DFT results

Within optB88-vdW//r2SCAN+rVV10, the reaction Ru(EtCp)(NC4H4) → C11H12NRu* + H* (by C-H scission, on the surface's metal atoms; Ru(EtCp)(NC4H4) = (ethylcyclopentadienyl)(pyrrolyl)ruthenium) on TiN(100) (clean surface) (1.16 nm² periodic slab model) (remark: not checked against measurements) is found to have a reaction energy before product desorption, relative to the separated reactants of -1.55 eV.

Within transition-state theory on r2SCAN+rVV10, the reaction O-H* + Hf(OiPr)4 → O-Hf(OiPr)3* + iPrOH (Hf(OiPr)4 = tetraisopropoxohafnium) at a full inhibitor layer of bis(dimethylamino)dimethylsilane (bound by SiMe2(NMe2)2 + H* → SiC4H12N* + C2H7N; 1.7 per nm²), less one molecule per cell, on non-crystalline HfO2 with 6.7 surface OH groups per square nanometer (1.19 nm² periodic slab, gas held at 10 Pa) (remark: not checked against measurements; crowded by its periodic images; one patch of a glass that a learned potential made; with estimated vibrations) is found to have a base-10 logarithm of the per-site net rate in s⁻¹ at 150 °C, assuming no competing reactions of 4.1, a base-10 logarithm of the per-site net rate in s⁻¹ at 250 °C, assuming no competing reactions of 4.1 and a base-10 logarithm of the per-site net rate in s⁻¹ at 350 °C, assuming no competing reactions of 4.0.

Within transition-state theory on ωB97M-V//r2SCAN+rVV10, the reaction O-H* + Ru(EtCp)2 → O-Ru(EtCp)* + EtCpH (Ru(EtCp)2 = bis(ethylcyclopentadienyl)ruthenium) at a full inhibitor layer of (tert-butyl)(dimethylamino)dimethylsilane (bound by SiMe2(tBu)(NMe2) + H* → SiC6H15* + C2H7N; 2.1 per nm²), less one molecule per cell, on non-crystalline SiO2 with 4.1 surface OH groups per square nanometer (1.45 nm² periodic slab, gas held at 10 Pa) (remark: not checked against measurements; one patch of a glass that a learned potential made; the slab has a lower form; with estimated vibrations) is found to have an Arrhenius desorption energy E_des of the gaseous product, T = 250 °C of 0.81 eV and a log10 of the desorption rate constant of the gaseous product in s⁻¹ at 250 °C of 12.7.

The reaction MoO2Cl2 → MoO2Cl* + Cl* at a full inhibitor layer of aniline (bound by aniline → C6H6N* + ½ H2; 3.3 per nm²) on clean ruthenium (10-10) surface (0.92 nm² periodic slab, gas held at 10 Pa) was studied in transition-state theory on optB88-vdW//r2SCAN+rVV10 (remark: not checked against measurements; an unconfirmed saddle; its electronic state is in doubt; r2SCAN+rVV10's magnetism here may be an artefact; the inhibitors move aside, over an unknown barrier; the product can fall back, so it assumes a further step that takes 1 s; with estimated vibrations), where its base-10 logarithm of the per-site net rate in s⁻¹ at 250 °C, assuming no competing reactions equals -9.3, its base-10 logarithm of the per-site net rate in s⁻¹ at 400 °C, assuming no competing reactions equals -10.2 and its base-10 logarithm of the per-site net rate in s⁻¹ at 550 °C, assuming no competing reactions equals -10.8.